DFT results

HTB-ferric fluoride, at 300 K by r2SCAN+U => intragranular κ_lat along the a axis (grain size 100 nm) 2.9 W/m-K, κL along b in a single 100 nm grain 2.5 W/m-K, phonon thermal conductivity in the c direction inside one 100 nm grain 3.8 W/m-K